{"formula": "aluminum(I) bromide", "sg": "Cmcm", "xc": "r2SCAN+D4", "V/N [Å3/atom]": 30.6}